{"compound": "surface reaction Co(CO)(NO)(ads) → Co(NO)(ads) + CO(ads) on Co/Si-terminated CoSi(100) with preadsorbed Si at a coverage of 15.4 nm⁻²", "system": "slab cell with a surface area of 1.17 nm²", "method": "optB88-vdW//rev-vdW-DF2", "remark": "the same calculation in rev-vdW-DF2 missed its lab check on clean surfaces' barriers; the surface itself rearranges", "reverse barrier height, E_b,rev, from products at infinite separation on the surface [eV]": 1.15}